Calculated properties

When a complex of substitutional N and substitutional Ge in diamond (carbon) (charge 0, spin 1/2, about Cs symmetry, nucleus: C with 4 C at 1.53 to 1.55 Å, 2.35 Å from the atom with the most spin) is calculated with HSE, the smallest-magnitude principal component of the carbon-13 HFC tensor is 20.2 MHz, the A(¹³C) principal value (second largest in magnitude) is 20.8 MHz, the ¹³C hyperfine tensor eigenvalue with the largest absolute value is 26.4 MHz and the core-polarization correction to the ¹³C Fermi-contact hyperfine coupling is -1.22 MHz.
We ran HSE on a complex of Ga at the Al position and C at the Al position in sapphire (aluminum oxide) (charge +3, spin 1, about C1 symmetry, nucleus: C with 3 O at 1.29 to 1.30 Å, part of the defect, 2.85 Å from the atom with the most spin) and found that its smallest-magnitude principal component of the carbon-13 HFC tensor is -0.39 MHz, its A(¹³C) principal value (second largest in magnitude) is -0.85 MHz, its ¹³C hyperfine tensor eigenvalue with the largest absolute value is 1.01 MHz and its core-polarization correction to the ¹³C Fermi-contact hyperfine coupling is -0.12 MHz.
We ran HSE on a complex of interstitial O and Be at the Si position in 4H-silicon carbide (P6₃mc) (4H polytype, charge -1, spin 1/2, on the quasi-cubic site of Si, about Cs symmetry, nucleus: C with 1 O at 1.36 Å and 2 Si at 1.81 Å, with the most spin) and found that its smallest-magnitude principal component of the carbon-13 HFC tensor is 6.85 MHz, its A(¹³C) principal value (second largest in magnitude) is 10.2 MHz, its ¹³C hyperfine tensor eigenvalue with the largest absolute value is 212 MHz and its core-polarization correction to the ¹³C Fermi-contact hyperfine coupling is -78.0 MHz.
We ran HSE on C on N's site next to C on N's site in Si2N2O (Cmc21) (charge 0, spin 1, about C1 symmetry, nucleus: C with 3 Si at 1.80 to 1.81 Å, part of the defect, 2.88 Å from the atom with the most spin) and found that its smallest-magnitude principal component of the carbon-13 HFC tensor is -2.26 MHz, its A(¹³C) principal value (second largest in magnitude) is -2.64 MHz, its ¹³C hyperfine tensor eigenvalue with the largest absolute value is 98.3 MHz and its core-polarization correction to the ¹³C Fermi-contact hyperfine coupling is -37.8 MHz.